{"formula": "Ge on Ga's site with added H near the interface of SiO2 on the polar faces of GaN", "case": "3.2 Å into the GaN from its (0001) gallium-face interface with SiO2 (interface 1)", "xc": "HSE06", "remark": "one site in one model; shallow levels aren't counted", "stable charge with the Fermi level at the VBM of GaN [e]": 2, "stable charge with the Fermi level at the CBM of GaN [e]": 1}
{"formula": "InGaZnO4 (amorphous, low density, 5.24 g/cm³)", "case": "O atom (bonded to 1 In, 1 Ga and 1 Zn; 2.90 Å from the defect) at an O vacancy holding two H (charge 0; as two H on metals; the missing O was bonded to 1 In, 1 Ga and 1 Zn; nearest metals Ga at 1.7 Å, Zn at 2.0 Å, In at 2.6 Å, Zn at 3.0 Å and In at 3.6 Å)", "xc": "LAK on r2SCAN geometries", "remark": "such values missed their lab check; a learned potential made the glass; includes a lasting rearrangement of the glass", "quadrupole coupling C_Q of ¹⁷O [MHz]": 4.95}